Computed values

W migration by the interstitial mechanism in TiAlN2 (I41/amd) (an ordered alloy) was studied in r²SCAN (remark: not checked against measurements), where its activation energy for migration in the [100] direction equals 1.99 eV, its formation energy of the highest transition state for W migration, referenced to bulk W equals 12.83 eV, its energy cost of the true interstitial over the most stable form, where it replaces a host atom on its site equals 1.58 eV and its migration barrier for purely interstitial diffusion, without occupying a host lattice site equals 1.46 eV.